[r2SCAN+rVV10] CdLaAsSe in Pmmn, (001) surface plane: specific surface energy = 0.7 J m-2
[DFT-r2SCAN] BeZnTe2 in Pna2_1, (010) surface plane: specific surface energy = 0.3 J m-2
[DFT-r2SCAN] NiAs-type PtSb in P6_3/mmc, (10-10) surface plane: specific surface energy = 0.6 J m-2
[DFT-r2SCAN] WV in Fd-3m, (211) surface plane: specific surface energy = 3.5 J m-2
[DFT-r2SCAN] InScSr2O4F2 in P2_1/c, (11-2) surface plane: specific surface energy = 1.0 J m-2
[DFT-r2SCAN] AuCu3-type Pt3Y, (221) surface plane: specific surface energy = 1.9 J m-2
[DFT-r2SCAN] V2Gd2O2Se3 in P3m1, (11-20) surface plane: specific surface energy = 1.1 J m-2
[r2SCAN+D4] bismuth monoselenide in R3m, (0001) surface plane: specific surface energy = 0.1 J m-2
[DFT-r2SCAN] Sn4RhSm4 in C2/m, (10-1) surface plane: specific surface energy = 0.8 J m-2
[r2SCAN+rVV10] GaIn6GdSe20 in P2, (20-1) surface plane: specific surface energy = 0.1 J m-2
[r2SCAN+U+rVV10] cuprous oxide in C2/m, (401) surface plane: specific surface energy = 0.8 J m-2
[DFT-r2SCAN] Zn3Ni2Ca in P6/mmm, (21-31) surface plane, spin-paired calculation: specific surface energy = 1.3 J m-2
[DFT-PBEsol] TbFeSi in P4/nmm, (001) surface, no spin: specific surface energy = 0.8 J m-2
[DFT-r2SCAN] Cd2S2O4 in I-42d, (112) surface plane: specific surface energy = 0.4 J m-2
[r2SCAN+rVV10] SnTe5 in P2/m, (10-2) surface plane (remark: perhaps lowered by a distortion): specific surface energy = 0.3 J m-2
[DFT-r2SCAN] Ru3IrGaGe3 in R3, (11-20) surface: specific surface energy = 1.8 J m-2